First-principles data

RaTl4Se7 [Pc]; r2SCAN+rVV10; heat of formation: -0.6 eV per atom